First-principles data

With r2SCAN+rVV10, we obtain for a ferroelectric o-phase (Pca21) Hf0.5Zr0.5O2 (001) layer between two grounded N-terminated TiN (111) contacts (6 cation planes thick, ordered alloy, rock-salt TiN strained to fit the film, abrupt single-domain model, polarization counted from cubic fluorite, at the interface that the polarization points toward) (remark: not checked against measurements; an electrode reconstructed; the film reconstructed here) an out-of-plane separation Δz between the film's outermost cations and the electrode's terminating plane of 2.11 Å, a corrugation of the electrode plane nearest the film of 0.13 Å, a Q_Bader/A of the electrode's nearer half of -3.57 e/nm², an average atoms-in-molecules (AIM) charge q(O) of the film's outermost oxygen of -1.26 e and a height of the film's outermost O atom relative to its last cation plane of 0.50 Å.